ωB97M-V/SMD//B3LYP-D4 with 12 explicit outer waters plus a DLPNO-CCSD(T) correction found without them run on C6H8N3O2⁻ binding to [Al(H2O)6]³⁺ in water to give [Al(C6H8N3O2)(H2O)3]²⁺ with release of 3 H2O, ligand, in any protonation state: L-histidinate (remark: the same calculation in ωB97M-V/SMD missed its lab check; the method's mean absolute error on like measurements is 2.3 log units) finished: log K for binding at 25 °C = 9.4
HSE run on GaInZnO4 (R3m), B replacing Zn finished: r_min(B–O), charge state q = +1 = 1.54 Å, displacement of B from the lattice site in charge state +1 = 0.06 Å
PBE0-D3(BJ)//ωB97X-D3(BJ) run on the gas-phase dissociation SeI4 → SeI3 + I (remark: not checked against measurements) finished: bond strength (BDE, 0 K) = 0.67 eV
G₀W₀@r²SCAN + r²SCAN relaxation energies run on 4H-SiC, Na replacing C, 2b site, CN = 4 (Si), d_avg = 1.88 Å (remark: an unsure finite-size correction; the host's gap may be too narrow; not converged with the cell's size; not checked against measurements) finished: charge-state transition level (3+/2+) referenced to the VBM = 1.19 eV
B2GP-PLYP-D3(BJ)//ωB97X-D3(BJ) run on gas-phase dissociative ionization e⁻ + GaMe(iPr) → Ga(iPr) + CH3⁺ + 2 e⁻ (remark: not checked against measurements) finished: thermochemical threshold E_th(0 K) = 11.19 eV
PBE0-D3(BJ) run on gaseous AlF finished: dipole moment μ = 1.47 D, energy of the highest occupied molecular orbital (HOMO) = -7.19 eV, calculated E_LUMO − E_HOMO = 5.79 eV, zero-point energy, E_ZPE = 4.7 kJ/mol, standard molar entropy at 298 K = 215 J/(mol K)
HSE06 on r²SCAN+rVV10 geometries run on monoclinic (P21/c) Hf0.5Zr0.5O2 with Y on 6.25% of the cation sites and Ta on 6.25% of the cation sites, stress-free, one quasi-random Hf14Zr14Y2Ta2O64 cell (remark: not checked against measurements) finished: relative energy with respect to the ferroelectric Pca2_1 phase = -59.0 meV per formula unit
PBEsol + Boltzmann transport with a constant relaxation time run on CrB-type AlHf (Cmcm), after r2SCAN structural relaxation, unit cell with a < c < b (remark: the same calculation in r2SCAN missed its lab check on Hall coefficients for a constant mean free path; so anisotropic that a polycrystal's value can lie far from the mean) finished: ordinary low-field Hall coefficient R_H for B ∥ a at 295 K (negative for electrons) = 10.3 ×10⁻¹⁰ m³/C, ordinary R_H (B ∥ b, B → 0, 295 K) = 0.617 ×10⁻¹⁰ m³/C, ordinary part of the weak-field Hall coefficient at 295 K for H//c (R_H < 0 if electron-like) = 1.06 ×10⁻¹⁰ m³/C, directionally averaged low-field Hall coefficient R_0 at T = 295 K = 3.98 ×10⁻¹⁰ m³/C
r²SCAN run on amorphous ternary oxide containing gallium and zinc in a mole ratio of 1 to 2, Zn atom (neighbours O at 1.94, 1.99, 2.02 and 2.07 Å; nearest metal Ga at 3.00 Å; 3.81 Å from the defect) at interstitial H (charge 0; as H on metal; nearest metals Zn at 1.7 Å, Zn at 1.9 Å, Ga at 2.9 Å, Zn at 3.6 Å and Ga at 3.7 Å) (remark: a learned potential made the glass; the structure isn't a minimum in HSE06; the isotropic part lacks core polarization; this form is never the stable one in HSE06) finished: isotropic value of the ⁶⁷Zn hyperfine A tensor = -5.9 MHz, zinc-67 principal hyperfine parameter A of smallest magnitude = -4.9 MHz, principal ⁶⁷Zn hyperfine coupling constant of intermediate magnitude = -6.0 MHz, ⁶⁷Zn hyperfine coupling A_zz (largest-magnitude principal value) = -6.9 MHz
DFT-LDA run on Al-doped anatase TiO2 with 2 Al substituting for Ti and 1 oxygen vacancy per 24 formula units, most stable configuration found, cell and ions fully relaxed, P2/m symmetry, ideal anatase axes (a ≤ b), single-domain response at fixed strain, T = 0 K (remark: the same calculation in r2SCAN+rVV10 missed its lab check) finished: mean static relative permittivity = 36.9, static ε_r (E ∥ a) = 39.4, zero-frequency dielectric constant for E ∥ b = 47.7, static dielectric constant along c = 23.7
r²SCAN run on wurtzite AlN doped with 16.7% La on the cation sites, (0001) film, ε_xx = ε_yy = -3%, single SQS cell (Al40La8N48) (remark: the same calculation in HSE06 missed its lab check) finished: calculated energy gap (counting any defect levels) = 2.8 eV
RPBE//r²SCAN+rVV10 run on bare anatase TiO2(101), reaction HfCl3* → HfCl2* + Cl* (further dissociation; following HfCl4 → HfCl3* + Cl*; the grafted Hf is bonded to three O of the surface), 1.16 nm² cell (remark: not checked against measurements) finished: net energy change on reaction, ΔE = 0.17 eV, E_rxn to the product, at the best site located = -0.08 eV
rev-vdW-DF2//r²SCAN+rVV10 run on S adsorbed on clean Al(110), coverage 13.3 nm⁻², reaction H2S(g) → S(surface) + H2(g), 0.90 nm² surface cell (remark: r2SCAN+rVV10 missed its lab check; a rebuilt layer, which a real surface needn't reach) finished: average ΔE of reaction over the coverage range from zero to the present coverage = -1.83 eV
PBEsol on r²SCAN geometries run on Sn_Ru substitutional defect in amorphous Ru50Ta50, averaged over the different sites (remark: not checked against measurements; a learned potential made the glass; only 1 site gave a value; sites were chosen for an easy hop of the host's atom) finished: E_bind to an adjacent Ru vacancy (> 0 for attraction) = 0.38 eV, jump barrier into an adjacent ruthenium vacancy = 0.66 eV
optB88-vdW on rev-vdW-DF2 geometries run on WO3(001) (monoclinic, clean surface), ordered monolayer of the phosphonic acid C12H27O3P (R-PO(OH)2 → RPO3H* + H*, R = dodecyl, H* on a surface anion), 1.84 molecules per square nanometre, with 1 in the computational cell (remark: this kind of calculation missed its lab check; such changes were mostly too negative; protons moved, so the layer isn't quite the equation's product) finished: coating-induced vacuum level shift without band bending = -1.12 eV
rev-vdW-DF2 run on WOI4(ads) → WI4(ads) + O(ads) on Si-terminated tetragonal WSi2(112) (remark: this method missed its lab check; the surface itself rearranges; only an estimate, as no saddle converged) finished: activation energy from the adsorbed reactant = 0.82 eV, transition-state energy relative to the gas-phase reactant = -2.85 eV
rev-vdW-DF2 run on the reaction CH3C(C)O* → CH2C(C)O* + H* on Mo(321) (remark: not checked against measurements) finished: reaction energy with each species adsorbed separately = -0.16 eV
RPBE//rev-vdW-DF2 run on reaction 2 TaBr5(g) + 11 Al(CH3)3(g) → Ta2Al(s) + 10 Al(CH3)2Br(g) + 13 CH3(g) (remark: this method missed its lab check, putting depositions too far uphill) finished: ΔE_elec of reaction = 16.82 eV, ΔG at 200 °C with each gas at 1 bar = 8.92 eV, ΔG at 300 °C with each gas at 1 bar = 7.49 eV, ΔG at 400 °C with each gas at 1 bar = 6.08 eV
r²SCAN + T-matrix and Boltzmann transport run on α-Al2O3 (R-3c), Nb on Al's site, charge -1, 3 unpaired electrons, no free-carrier scattering, 1e20 defects/cm³ (remark: this method missed its lab check on dopants that give free carriers; leaves out scattering by the defect's spin or reorientation) finished: average defect scattering rate of 2 THz phonons from mass contrast alone = 0.53 ns⁻¹, average defect scattering rate of 3 THz phonons from mass contrast alone = 4.0 ns⁻¹, average defect scattering rate of 4 THz phonons from mass contrast alone = 25 ns⁻¹, average defect scattering rate of 6 THz phonons from mass contrast alone = 210 ns⁻¹, average defect scattering rate of 8 THz phonons from mass contrast alone = 84 ns⁻¹, average defect scattering rate of 12 THz phonons from mass contrast alone = 42 ns⁻¹
r²SCAN run on ScNi2Ga (Fm-3m) (remark: not checked against measurements) finished: open-sheet share of the Fermi surface area = 98 %, closed hole pocket share of the Fermi surface area = 2 %
r²SCAN run on amorphous oxide with a metal composition of In:Ga:Zn = 3:1:2, Zn atom (bonded to 4 O; 3.89 Å from the defect) at an O vacancy holding one H (charge +1; as H on metal; the missing O was bonded to 2 In and 2 Zn; nearest metals Zn at 1.8 Å, In at 2.1 Å, In at 2.5 Å, Zn at 2.6 Å and In at 3.1 Å) (remark: not checked against measurements; a learned potential made the glass; without the cell's charged background, about 0.2 eV higher per unit of positive charge; with the core hole its sign may differ) finished: ΔE_B(Zn 1s, initial state) with respect to the pristine-film Zn average = -0.11 eV, defect-induced initial-state shift in the Zn 1s binding energy of the same atom = 0.01 eV
LAK on r²SCAN geometries run on amorphous oxide with a metal composition of In:Ga:Zn = 2:3:1, O atom (bonded to 3 In and 1 Zn; 3.11 Å from the defect) at interstitial H (charge +1; as a hydroxyl; nearest metals Ga at 2.6 Å, In at 2.6 Å, Ga at 2.7 Å, In at 2.8 Å and In at 3.0 Å) (remark: such values missed their lab check; a learned potential made the glass) finished: ¹⁷O C_Q = 3.31 MHz
ωB97M-V/SMD//B3LYP-D4 run on wet-etch step in which aqueous F⁻ breaks the Si-N bond of the SiCN cluster model Si(OH)3-NHCH3, associative attack at 1 molar etchant, with 3 more water molecules included explicitly (remark: this method missed its lab check; ωB97M-V's Si-N barriers are far below those from measured etch rates) finished: maximum Gibbs energy rise from the reactants or any minimum to a later transition state at 25 °C = 41.2 kJ/mol, log10 of the reaction rate per bond in 1/s from the Eyring equation at 25 °C with 1 M etchant = 5.6, log_10 of the per-bond second-order Eyring rate constant (M⁻¹ s⁻¹) at 25 °C in the dilute limit = 5.6
RPBE//rev-vdW-DF2 run on the reaction RhCl(CO)2* → Rh(CO)2* + Cl* on Rh(111) precovered with 6.0 O per nm², 1.01 nm² cell (remark: the barrier may be too high, as the path starts above the reactants' lowest state; the layer rearranges into a higher form than its reference, and a lower one may exist) finished: activation energy from the adsorbed reactant = 0.77 eV, transition-state energy relative to the gas-phase reactant = -0.26 eV, ΔΔE_TS (covered − clean, each vs. gas phase) = 1.47 eV
transition-state theory on rev-vdW-DF2//r²SCAN+rVV10 run on disordered RuO2 layer on Ru(0001), with 3.8 OH per nm² (a model of ruthenium's native oxide), reaction Hf(NMe2)4 → C8H23HfN4* + H* (by C-H scission; Hf(NMe2)4 = tetrakis(dimethylamido)hafnium) at a full inhibitor layer of aniline (bound by aniline + OH* → C6H6N* + H2O; 3.8 per nm²), less one molecule per cell,, 1.57 nm² cell, gas at 10 Pa (remark: not checked against measurements; its electronic state is in doubt; one patch of a glass that a learned potential made; with estimated vibrations) finished: log10 of the rate constant from the adsorbed state in s⁻¹ at 250 °C = 3.5
ωB97M-V/SMD//B3LYP-D4 run on aqueous cleavage of the Si-O bond of Si(C3H7)(OH)2-OSiH3 (a cluster model of a low-k film or a silane's monolayer) by water (helped by H3PO4), associative attack at 1 molar etchant, with 3 more water molecules included explicitly (remark: this method missed its lab check) finished: maximum Gibbs energy rise from the reactants or any minimum to a later transition state at 25 °C = 92.6 kJ/mol, log10 of the reaction rate per bond in 1/s from the Eyring equation at 25 °C with 1 M etchant = -3.4, log_10 of the per-bond second-order Eyring rate constant (M⁻¹ s⁻¹) at 25 °C in the dilute limit = -3.4
GGA-PBEsol run on polar orthorhombic (Pca2_1) ZrO2, Ce on 12.5% of cation sites, dopants filling adjacent cation planes in turn, planes normal to the polar phase's c axis, 0 GPa, relaxed Zr28Ce4O64 supercell, single domain, 1-axis on the long axis, 3-axis on the polarization vector as defined from cubic fluorite (remark: not checked against measurements) finished: piezoelectric coefficient d33 = -3.0 pm/V, piezoelectric coefficient d31 = -0.8 pm/V, piezoelectric coefficient d32 = -3.8 pm/V, piezoelectric coefficient d15 = -1.5 pm/V, piezoelectric coefficient d24 = 9.9 pm/V, substrate-clamped piezoelectric response d33,f along c = -4.62 pm/V
HSE06 on r²SCAN geometries run on amorphous In-Ga-Zn oxide (In:Ga:Zn = 1:1:2), Zn atom (bonded to 4 O; 2.58 Å from the defect) at interstitial H (charge -1; as a hydroxyl; nearest metals Zn at 2.3 Å, Zn at 2.5 Å, Zn at 2.6 Å, In at 2.9 Å and Zn at 2.9 Å) (remark: such values missed their lab check; a learned potential made the glass; it may ionize in a larger cell; metals trap two of the electrons, and in HSE06 such forms are almost never as stable as charge +1; includes a lasting rearrangement of the glass) finished: C_Q (e²qQ/h) of ⁶⁷Zn = -32.1 MHz
PBE0-D3(BJ)//ωB97X-D3(BJ) run on electron-induced heterolysis InCl2(OH) → InCl2⁺ + OH⁻ in the gas phase (remark: not checked against measurements) finished: thermochemical threshold E_th(0 K) = 9.87 eV
RPBE//rev-vdW-DF2 run on reaction Mo((CH3)3CN)2(N(CH3)2)2* → Mo(CH3C(CH2)(CH3)N)((CH3)3CN)(N(CH3)2)2* + H* on Si-terminated Mo3Si(110) (remark: the reactant is unbound in this method, so this means little) finished: activation energy from the adsorbed reactant = 1.64 eV
ωB97X-D3(BJ) run on gaseous AlH2I, name: dihydridoiodoaluminium finished: center-to-ligand Al-H separation = 1.572 Å, Al–I interatomic distance = 2.451 Å, H-Al-H bond angle = 124 deg, ∠H–Al–I = 118 deg
r²SCAN-D4//ωB97X-D3(BJ) run on gaseous BCl(NEtMe), name: chloro(ethylmethylamido)boron (remark: not checked against measurements) finished: vertical ionization energy = 7.90 eV, IP_ad = 6.38 eV, VEA = -0.10 eV, electron affinity E(optimized neutral) − E(optimized anion) = 0.34 eV, anion vertical detachment energy = 0.90 eV